orthorhombic Ti2MoC3 (Pnma), hafnium atom occupying a titanium lattice site (site 1 of 2), 1 in 16 by PET-OMAD-S (machine-learned potential) -> substitutional energy 0.2 eV
cubic Fe11Si5 (Pm-3m), arsenic atom occupying an iron lattice site (next to 8 Fe), 1 in 22 by PBEsol -> density of electronic states g(E) within roughly 0.4 eV on either side of the Fermi level 0.662 states/eV per atom, spin polarisation of the electronic states near the Fermi level 37.30 %, net spin magnetization integrated over the cell 21.01 Bohr magnetons, max. atomic spin moment ms 2.655 Bohr magnetons
orthorhombic La3Pd2Ge2 (Immm) by PBEsol -> V/N 24 Å³/atom
trigonal SrPt2Si (P3212), lanthanum atom occupying a strontium lattice site, 1 in 9 by PBEsol -> density of electronic states g(E) within roughly 0.4 eV on either side of the Fermi level 0.399 states/eV per atom
monoclinic SbSeCl (C2/m) by r2SCAN+D3(BJ) -> calculated VBM–CBM gap 1.1 eV
monoclinic Pt3SeS5 (Cm), two-dimensional structure, 2 layers by rVV10 (remark: doubtful) -> direction-averaged hole mass mh (harmonic mean) 0.647 m0
triclinic NaYP2S6 (P-1), neutral sulfur vacancy (site 3 of 6), 40-atom cell, from the pure elements by MACE-MPA-0 (machine-learned potential) -> defect formation energy 1.2 eV
AuNbS3 (P21/m) by HSE06+D3(BJ) -> calculated largest eigenvalue gap in the neighborhood of the Fermi level 0.474 eV, calculated HOMO-LUMO gap 0.474 eV
orthorhombic CdHg6SeTe6 (Imm2), thallium atom occupying a mercury lattice site (site 1 of 3), 1 in 12 by LDA (remark: doubtful: it includes the strain energy of another functional's geometry) -> substitutional energy 0.6 eV
rhombohedral Pd2NiAu (R-3m) by r2SCAN+rVV10 -> density of electronic states g(E) within roughly 0.2 eV on either side of the Fermi level 0.564 states/eV per atom, mean Fermi speed 5.308 10⁵ m/s, spin polarisation of the electronic states near the Fermi level -48.71 %, max. atomic spin moment ms 1.160 Bohr magnetons
cubic cesium hexachlorocerate(IV) (Fm-3m) by HISS -> calculated minimum direct energy gap 4.048 eV
monoclinic LaCu2Bi2S2O4 (C2/m), boron atom occupying a sulfur lattice site, 1 in 8 by r2SCAN+D3(BJ)-ATM -> density of electronic states g(E) within roughly 0.4 eV on either side of the Fermi level 0.206 states/eV per atom